DFT results

optB86b-vdW on r²SCAN geometries predicts that vacancy-assisted Mo migration in RuAl (space group Pm-3m, #221) (solute Mo substituted for Ru plus an Ru vacancy as the starting pair, whose minimum-energy configuration has Mo on the Al site, rich conditions bounded by the pure elements or by vacancies forming spontaneously, ignoring competing phases) (remark: the same calculation in r2SCAN missed its lab check; an upper bound; diffusion in real samples may be far faster) has an activation energy for diffusion including vacancy formation in the ruthenium-rich limit of 3.81 eV and an activation energy for diffusion including vacancy formation in the aluminum-rich limit of 2.55 eV.